{"compound": "Ga4BN2As3", "space_group": "R3m", "method": "MS-PBEl", "calculated energy band gap [eV]": 0.00}
{"compound": "zinc silicate-II", "system": "at 7.5 GPa", "method": "DFT-PBEsol", "calculated energy band gap [eV]": 2.97, "lab value": "Zn2SiO4 (willemite, R-3) at ambient pressure: band gap 5.4 eV"}
{"compound": "ZrCoGe", "space_group": "No. 62", "system": "+1% (001) biaxial strain, out-of-plane dimension fixed", "method": "hybrid DFT (HSE06)", "calculated energy band gap [eV]": 0.00}
{"compound": "LiGeBiSe3", "space_group": "No. 156", "method": "rev-vdW-DF2", "calculated energy band gap [eV]": 0.90}
{"compound": "NbIrGa5", "space_group": "No. 123", "method": "hybrid DFT (HSE06)", "calculated energy band gap [eV]": 0.00}
{"compound": "CCl3F3Pb", "space_group": "No. 12", "method": "HSE06+D3", "calculated energy band gap [eV]": 3.84}
{"compound": "Ba3GeBr2", "space_group": "No. 71", "method": "hybrid DFT (HSE06)", "calculated energy band gap [eV]": 0.32}
{"compound": "C6H8N3S5Re", "space_group": "P-1", "method": "r2SCAN+D3(BJ)", "calculated energy band gap [eV]": 1.70}
{"compound": "HfTi5C4", "space_group": "P3m1", "method": "DFT (r2SCAN)", "calculated energy band gap [eV]": 0.00}
{"compound": "Rb5AgO2Se", "space_group": "P4/mmm", "method": "MS2", "calculated energy band gap [eV]": 1.65}
{"compound": "Mg2Zn4Se5S", "space_group": "P1", "method": "hybrid DFT (HSE06)", "calculated energy band gap [eV]": 2.68}
{"compound": "paratellurite (tellurium dioxide)", "system": "+3% equibiaxial strain in (001)", "method": "DFT (r2SCAN)", "calculated energy band gap [eV]": 3.26, "lab value": "unstrained TeO2 (P41212): optical gap 3.5 eV"}
{"compound": "Hf6Bi2P", "space_group": "No. 189", "system": "in the Ti6Bi2P lattice", "method": "DFT (LDA)", "calculated energy band gap [eV]": 0.00}
{"compound": "H4Hg2N2BrCl", "space_group": "No. 25", "method": "DFT (r2SCAN)", "calculated energy band gap [eV]": 2.65}
{"compound": "KIBr", "space_group": "Cm", "method": "hybrid DFT (HSE06)", "calculated energy band gap [eV]": 1.81}
{"compound": "C5H5ClIAs", "space_group": "No. 11", "method": "DD-RSH-CAM", "calculated energy band gap [eV]": 4.51}
{"compound": "InAl2NP2", "space_group": "P3m1", "method": "hybrid DFT (HSE06)", "calculated energy band gap [eV]": 0.00}
{"compound": "SrAg2S2", "space_group": "I41/amd", "system": "+1.5% uniaxial strain along [100]", "method": "MN12-SX", "calculated energy band gap [eV]": 3.17}
{"compound": "V2FeCo3", "space_group": "No. 5", "method": "PBEsol+DMFT", "calculated energy band gap [eV]": 0.00}
{"compound": "ScHfAu4Si2", "space_group": "No. 38", "system": "-2.4% (001) biaxial strain, out-of-plane dimension fixed", "method": "hybrid DFT (HSE06)", "calculated energy band gap [eV]": 0.00}
{"compound": "C22H12O4", "space_group": "No. 2", "method": "HSE06+D3(BJ)", "calculated energy band gap [eV]": 2.86}
{"compound": "Mn2GeBr6", "space_group": "No. 162", "method": "DFT (LDA)", "calculated energy band gap [eV]": 1.28}
{"compound": "BiAs7S12", "space_group": "No. 6", "system": "+1.6% equibiaxial strain in (010)", "method": "DFT (LDA)", "calculated energy band gap [eV]": 0.83}
{"compound": "delafossite LaCuO2", "system": "+1.6% (10-10) biaxial strain, out-of-plane dimension fixed", "method": "r2SCAN+D4", "calculated energy band gap [eV]": 2.79}
{"compound": "SrCu4P3", "space_group": "P4/mmm", "method": "hybrid DFT (HSE06)", "calculated energy band gap [eV]": 0.00}
{"compound": "TiAlB4", "space_group": "No. 191", "system": "-1.5% equibiaxial strain in (11-20)", "method": "DFT-PBEsol", "calculated energy band gap [eV]": 0.00}
{"compound": "TaCoIrAl5", "space_group": "No. 25", "method": "DFT (r2SCAN)", "calculated energy band gap [eV]": 0.00}
{"compound": "In3B2As5", "space_group": "Imm2", "system": "-1.5% biaxial strain in the (100) plane", "method": "hybrid DFT (HSE06)", "calculated energy band gap [eV]": 0.69}
{"compound": "Cr2OTeI2", "space_group": "No. 59", "system": "at 1 GPa", "method": "hybrid DFT (HSE06)", "calculated energy band gap [eV]": 0.00}
{"compound": "K2CuAgHf2S6", "space_group": "No. 38", "method": "hybrid DFT (HSE06)", "calculated energy band gap [eV]": 1.78}
{"compound": "Sc2O3 (scandium(III) oxide)", "space_group": "No. 12", "method": "SOGGA11", "calculated energy band gap [eV]": 3.97, "lab value": "Sc2O3 (cubic, Ia-3): band gap 6.0 eV"}
{"compound": "Nb2TiTa2C5", "space_group": "No. 160", "system": "at 8 GPa", "method": "TASK", "calculated energy band gap [eV]": 0.00}